First-principles data

Q: What does DFT (r2SCAN) give for Na2Tl2B10O17 (No. 15)?
A: The electron mass (along b) is 1.8 m_e, the electron mass (at 2° from c) is 3.3 m_e and the electron mass (at 2° from the normal to the bc plane) is 17 m_e.

Task: estimate the r2SCAN+rVV10 result for ordered Rb0.5Li0.5SmS2 (No. 63).
Answer: electron mass (along a) 0.29 m_e, electron mass (along b) 0.76 m_e and electron mass (along c) 1.8 m_e

Task: estimate the r2SCAN+U result for dibarium ferrite (No. 74).
Answer: electron mass (along b) 0.96 m_e, electron mass (along a) 2.6 m_e and electron mass (along c) 16 m_e

Q: What does r2SCAN+U+rVV10 give for the silver mercury manganese chloride Ag2HgMnCl6 (No. 146)?
A: The electron mass (in the ab plane) is 0.44 m_e and the electron mass (along c) is 0.77 m_e.